First-principles data

r²SCAN+rVV10 gives Hg2CdCl2F4 [P-3m1] a volume of 17.3 Å³/atom.
r²SCAN+rVV10 predicts that LuInSn2 [P4/mmm] has a volume of 24.3 Å³/atom.
r²SCAN+rVV10 gives La3ZrBi2Sb3 [P63/mcm] a volume of 29.3 Å³/atom.
DFT (r2SCAN) gives PtSi2P2 [P21] a volume of 16.8 Å³/atom.
DFT (r2SCAN) predicts that TlLuF6 [R-3] has a volume of 17.0 Å³/atom.
DFT-PBEsol gives RhH [P42/mmc] a volume of 8.6 Å³/atom.
DFT (r2SCAN) gives Li2MgSiS4 [Pnma] a volume of 22.6 Å³/atom.
DFT (r2SCAN) predicts that La2Ni2I [P63/mmc] has a volume of 26.2 Å³/atom.